Computed values

1. KBrCl2 (R-3m), using the RbBrCl2 cell parameters: vdW-DF2 frequency of the lowest Γ-point optical mode (negative values denote imaginary frequencies) 42.99 cm^-1
2. Be2Si2P3Bi (C2): hybrid DFT (HSE06) theoretical VBM–CBM gap 0.98 eV
3. CdPb2SeTe2 (I-4m2): PBEsol+SOC frequency of the lowest Γ-point optical mode (negative values denote imaginary frequencies) -25.80 cm^-1
4. PbMg2S2Se (Cmc21): DFT (r2SCAN) effective mass of electrons 0.48 mₑ